YGe2SbTe5 (P3m1) | HSE06@PBE | calculated band gap: 0.76 eV
anti-Ruddlesden-Popper Ca4Sb2O (I4/mmm) | DFT-PBE | hole eff. mass (directional harmonic avg.): 0.263 m0
SnFeRu2 (Fm-3m), +2.4% (001) biaxial strain, out-of-plane dimension fixed | DFT-PBEsol | mean nearest-neighbour distance: 2.705 Å | minimum first-shell coordination distance d_min of Ru: 2.705 Å | longest Ru–neighbour distance in the first coordination sphere: 2.705 Å
orthorhombic ZnSiN2, +1.5% [100] uniaxial strain | DFT-PBEsol | lowest ω_opt(Γ) (< 0 if imaginary): 140.3 1/cm | mean electronic dielectric constant ε∞: 5.173 | mean long-wavelength refractive index: 2.274; vs measured: ZnSiN2 (Pna21): refractive index 2.205 (film, at 676.4 nm, along c, TE max guided mode, assumed to be n_z)
cubic AlLaO3 (Pm-3m) | DFT-PBEsol | me*: 0.52 m0
Fe2SrP4O14 (P-1), (001) biaxial strain, ε = +3% | MACE-MPA-0 (machine-learned potential) (remark: not the ground state) | E_strained − E_unstrained: 10.25 meV atom⁻¹ | avg. in-plane stress (+ = tension): 4.227 GPa
PtZr3S8 (R-3m), (11-20) biaxial strain, ε = -3% | DFT-PBE | strain along the (11-20) plane normal: 1.790 %
PbPdAg2O4 (I-4m2) | DFT-PBEsol | near-Fermi-level density of states (DOS, window half-width ≈ 0.2 eV): 0.437 states/eV per atom
TiSn3S4Se4, sheet | DFT-PBE (remark: doubtful: the gap is so narrow that the bands may be crossed or inverted) | calculated direct band gap: 0.611 eV
hexagonal Na3Sb (P63/mmc) | PBE+D3(BJ) | calculated band gap: 0.47 eV; vs measured: band gap 1.1 eV (hexagonal, n-type photocathode)
Pt2Ge (P63/mmc) | PW91 | near-Fermi-level density of states (DOS, window half-width ≈ 0.2 eV): 0.534 states/eV per atom
InAg (P4/mmm), (100) biaxial strain, ε = -1% | DFT-PBE | atomic volume: 21.2 Å3/atom
ordered Ta0.5Nb0.5P (Pc), (001) biaxial strain, ε = -1% | DFT-PBEsol | lowest ω_opt(Γ) (< 0 if imaginary): 139.5 1/cm
NbCr4N5 (Immm) | PET-OMat-S (machine-learned potential) | bulk elastic modulus: 220 GPa
AgP2 (P21/c) | PBEsol+D3 (remark: doubtful) | me*: 0.36 m0
Co2Ba2O5 (Ima2) | DFT-r2SCAN | net magnetic moment μ: 0.06 μB per atom
TaSi5Ge6 (P-4m2) | PET-OMAD-S (machine-learned potential) | atomic volume: 21.8 Å3/atom
β-SnS, uniaxial strain ∥ [001]: +1.6%, transverse dimensions constant | rev-vdW-DF2 | mean nearest-neighbour distance: 2.599 Å | minimum first-shell coordination distance d_min of S: 2.599 Å | longest S–neighbour distance in the first coordination sphere: 2.929 Å
Al3B2P2As3 (R3m) | DFT-PBE | lattice constant a: 3.726 Å | c-axis lattice parameter: 46.57 Å | D_calc: 3.463 g/cc | mean nearest-neighbour distance: 2.199 Å | minimum first-shell coordination distance d_min of As: 2.090 Å | longest As–neighbour distance in the first coordination sphere: 2.489 Å
TaNbW2Se8 (Pmm2), -2.4% biaxial strain in the (010) plane | GFN1-xTB (tight binding) | near-Fermi-level density of states (DOS, window half-width ≈ 0.4 eV): 0.508 states/eV per atom | E_strained − E_unstrained: 11.44 meV atom⁻¹ | avg. in-plane stress (+ = tension): -4.100 GPa
SnGeSi2O8 (Cmmm) | DFT-HSE06 (remark: doubtful: it includes the strain energy of another functional's geometry) | ΔE relative to the Immm configuration: -4.503 meV atom⁻¹
VMg4N4 (P-43m), +2.4% (110) biaxial strain, out-of-plane dimension fixed | LAK | near-Fermi-level density of states (DOS, window half-width ≈ 0.2 eV): 0.270 states/eV per atom | DOS spin polarization near EF: 100 % | largest local spin magnetic moment μ_spin: 1.145 μ_B
ScSbTe3, sheet | DFT-HSE06 | calculated band gap: 0.80 eV
Ga4Ni9Mn3 (P4/mmm), (001) biaxial strain, ε = +0.8% | DFT-PBE | atomic volume: 12.1 Å3/atom
WCrSn2Te6, atomically thin sheet | DFT-PBEsol | E_vac − EF: 4.54 eV
WMoPt2 (Pm), +4.5% uniaxial strain along [001] | PET-MAD-S 1.6 (machine-learned potential) | atomic volume: 15.6 Å3/atom
AlIn2Sb3 (P-3m1) | DFT (LDA) | calculated band gap: 0.00 eV
VAsH (P3m1), on the lattice of VAsF | PBE+D2 | calculated band gap: 0.00 eV
CsKNi2F6 (P4/mmm) | PBE+U | lattice constant a: 5.882 Å | c-axis lattice parameter: 4.130 Å
NbNaOH3 (P-1), under 9 GPa pressure | DFT-PBE | atomic volume: 9.5 Å3/atom
In3AsSb2 (Imm2), uniaxial strain ∥ [100]: +1.5%, transverse dimensions constant | DFT-PBEsol | calculated band gap: 0.00 eV
calcite-type FeCO3 | revTPSS (remark: doubtful: it includes the strain energy of another functional's geometry) | ΔEf: -1.14 eV/atom; vs measured: formation enthalpy -178 kcal/mol (siderite, 298 K)